amorphous InGaZnO4, Ga atom (bonded to 4 O; 2.97 Å from the defect) at an O vacancy (charge +2; the missing O was bonded to 2 In and 1 Ga; nearest metals Ga at 2.4 Å, In at 2.5 Å, In at 2.5 Å, Ga at 3.0 Å and Zn at 3.1 Å) by r²SCAN (remark: such values missed their lab check; a learned potential made the glass) -> NQCC C_Q for Ga-71 23.1 MHz, EFG asymmetry parameter η 0.20